Calculated properties

DFT-r2SCAN predicts that Ag5PO4Te(001) (P4/nmm) (outermost layer Te, subsurface 4 Ag) has an outer atoms move out from slab middle (Te) of 0.04 Å.

DFT-r2SCAN gives Zr3HfN4(110) (Pm-3m) (outermost layer a half layer of Zr2N2, subsurface HfZrN2) an outer atoms move out from slab middle (Zr) of -0.22 Å and an outer atoms move out from slab middle (N) of -0.11 Å.

DFT-r2SCAN predicts that the (100) surface of rock-salt YSe (Fm-3m) (ending in YSe over YSe) has an outer atoms move out from slab middle (Y) of -0.20 Å and an outer atoms move out from slab middle (Se) of 0.33 Å.

r²SCAN+rVV10 gives Sn5TeSe4(100) (I4) (outermost layer Se, subsurface Sn) an outer atoms move out from slab middle (Se) of -0.30 Å.

DFT-r2SCAN gives the (001) surface of PuSi (Pnma) (ending in PuSi over PuSi) an outer atoms move out from slab middle (Pu) of -0.03 Å and an outer atoms move out from slab middle (Si) of -0.10 Å.

r²SCAN+rVV10 predicts that the (10-17) surface of LaAgTeS (R-3m) (ending in Ag over La) has an outer atoms move out from slab middle (Ag) of -1.21 Å.

DFT-r2SCAN predicts that W5V2(401) (C2/m) (outermost layer W5V2, subsurface W5V2) has an outer atoms move out from slab middle (W) of -0.05 Å and an outer atoms move out from slab middle (V) of -0.08 Å.

DFT-r2SCAN gives TiZn2O4(110) (Imma) (outermost layer a half layer of Zn, subsurface ZnTiO4) an outer atoms move out from slab middle (Zn) of -0.74 Å.

r²SCAN+rVV10 predicts that AgOCN(10-1) (P2_1/m) (outermost layer O, subsurface C) has an outer atoms move out from slab middle (O) of 0.04 Å.

r²SCAN+U gives V2NiTe2O10(101) (P-1) (outermost layer O, subsurface a half layer of Te and O) an outer atoms move out from slab middle (O) of -0.17 Å.

r²SCAN+U predicts that CrBaP2O7(010) (P-1) (outermost layer 2 O, subsurface Cr) has an outer atoms move out from slab middle (O) of -0.05 Å.

DFT-r2SCAN predicts that the (001) surface of YAu2GaAl (P4/nmm) (ending in half a plane of Au over Ga) has an outer atoms move out from slab middle (Au) of -0.59 Å.

DFT-r2SCAN predicts that PdY2(010) (Pnma) (outermost layer PdY2, subsurface PdY2) has an outer atoms move out from slab middle (Pd) of -0.45 Å.

r²SCAN+rVV10 predicts that HfCu4Te4(101) (I-42m) (outermost layer a half layer of Cu, subsurface Te) has an outer atoms move out from slab middle (Cu) of -0.38 Å.

DFT-r2SCAN predicts that WBa2O3F4(010) (Cc) (outermost layer BaO, subsurface F) has an outer atoms move out from slab middle (Ba) of -0.18 Å and an outer atoms move out from slab middle (O) of 0.02 Å.

r²SCAN+U predicts that NiGeO3(201) (Pmma) (outermost layer O, subsurface O and O) has an outer atoms move out from slab middle (O) of -0.17 Å.